First-principles data

* NaTaS2 (space group P63/mmc): r2SCAN shifted to the HSE06 gap calculated blueshift of the absorption onset from the bandgap 0.88 eV, threshold energy for direct absorption of 10 per micrometer 2.04 eV, ideal solar cell efficiency for a 0.5 μm thick absorber with direct absorption only 10.7 %
* triclinic C20H24Mo2N2O8 (space group P-1, #2): r2SCAN+rVV10 shifted to the HSE06 gap calculated blueshift of the absorption onset from the bandgap 0.07 eV, threshold energy for direct absorption of 10 per micrometer 2.80 eV, α at 589 nm (direct transitions only) 0.00 per μm, ideal solar cell efficiency for a 0.5 μm thick absorber with direct absorption only 10.6 %
* monoclinic UP2O8I (space group C2/m, #12): r2SCAN shifted to the HSE06 gap calculated blueshift of the absorption onset from the bandgap 0.16 eV, threshold energy for direct absorption of 10 per micrometer 2.62 eV, α at 589 nm (direct transitions only) 0.17 per μm, ideal solar cell efficiency for a 0.5 μm thick absorber with direct absorption only 16.3 %
* monoclinic Na2BiInTe4 (space group P2/m, #10): r2SCAN+rVV10 shifted to the HSE06 gap calculated blueshift of the absorption onset from the bandgap 1.02 eV, threshold energy for direct absorption of 10 per micrometer 1.89 eV, α at 589 nm (direct transitions only) 34 per μm, ideal solar cell efficiency for a 0.5 μm thick absorber with direct absorption only 7.5 %
* monoclinic KNa3Ag2As2 (space group Pm, #6): r2SCAN shifted to the HSE06 gap calculated blueshift of the absorption onset from the bandgap 0.51 eV, threshold energy for direct absorption of 10 per micrometer 1.87 eV, α at 589 nm (direct transitions only) 23 per μm, ideal solar cell efficiency for a 0.5 μm thick absorber with direct absorption only 19.8 %
* Cs2CdCrBr6 (space group I4/mmm): r2SCAN+U+rVV10 shifted to the HSE06 gap calculated blueshift of the absorption onset from the bandgap 0.26 eV, threshold energy for direct absorption of 10 per micrometer 2.43 eV, ideal solar cell efficiency for a 0.5 μm thick absorber with direct absorption only 18.3 %
* monoclinic NiMn2I6 (space group C2/m, #12): r2SCAN+U+rVV10 shifted to the HSE06 gap calculated blueshift of the absorption onset from the bandgap 0.31 eV, threshold energy for direct absorption of 10 per micrometer 3.26 eV, α at 589 nm (direct transitions only) 0.00 per μm, ideal solar cell efficiency for a 0.5 μm thick absorber with direct absorption only 10.5 %
* orthorhombic La2OSe2 (space group Pnma, #62): r2SCAN+rVV10 shifted to the HSE06 gap calculated blueshift of the absorption onset from the bandgap 0.48 eV, threshold energy for direct absorption of 10 per micrometer 3.42 eV, α at 589 nm (direct transitions only) 0.00 per μm, ideal solar cell efficiency for a 0.5 μm thick absorber with direct absorption only 4.5 %
* orthorhombic In5S5Br (space group Pmn21, #31): r2SCAN shifted to the HSE06 gap calculated blueshift of the absorption onset from the bandgap 0.17 eV, threshold energy for direct absorption of 10 per micrometer 2.89 eV, α at 589 nm (direct transitions only) 2.3 per μm, ideal solar cell efficiency for a 0.5 μm thick absorber with direct absorption only 21.1 %
* trigonal Rb3PbSn2Cl9 (space group P-3m1, #164): r2SCAN+rVV10 shifted to the HSE06 gap calculated blueshift of the absorption onset from the bandgap 0.04 eV, threshold energy for direct absorption of 10 per micrometer 2.61 eV, α at 589 nm (direct transitions only) 5.1 per μm, ideal solar cell efficiency for a 0.5 μm thick absorber with direct absorption only 27.7 %
* rhombohedral RhTe6Br3 (space group R-3c, #167): r2SCAN+rVV10 shifted to the HSE06 gap calculated blueshift of the absorption onset from the bandgap 0.23 eV, threshold energy for direct absorption of 10 per micrometer 2.15 eV, α at 589 nm (direct transitions only) 8.8 per μm, ideal solar cell efficiency for a 0.5 μm thick absorber with direct absorption only 21.0 %
* monoclinic CoSnS (space group P21/c, #14): r2SCAN shifted to the HSE06 gap calculated blueshift of the absorption onset from the bandgap 0.36 eV, threshold energy for direct absorption of 10 per micrometer 1.03 eV, α at 589 nm (direct transitions only) 59 per μm, ideal solar cell efficiency for a 0.5 μm thick absorber with direct absorption only 8.5 %